Calculated properties

clean m-HfO2(-111), F atom (bonded to 2 Hf of the surface) of the adsorbed product of the step MoF6 → MoF5* + F*, adsorption density 0.76 nm⁻² by r2SCAN+rVV10 (remark: the product may have lower forms) → shortest F(adsorbate)–Hf(surface) bond length 2.12 Å, d_max(F–Hf_surf) 2.13 Å, height relative to the topmost heavy atom of the surface before adsorption 0.0 Å